HSE06 run on Ge_Ga + H near the interface of amorphous HfO2 on amorphous InGaZnO4, 2.9 Å into the a-InGaZnO4 from interface 1 (remark: one site in one model; not checked against measurements) finished: E_b(H) referenced to H interstitial 5.8 Å inside a-InGaZnO4, bound > 0, E_F = E_V of a-InGaZnO4 = -0.39 eV, H binding energy relative to interstitial H 5.8 Å into a-InGaZnO4, positive if bound, E_F at midgap of a-InGaZnO4 = -0.39 eV, binding energy versus interstitial H 5.8 Å into amorphous InGaZnO4, positive if bound, n-type limit with E_F at the a-InGaZnO4 CBM = -0.39 eV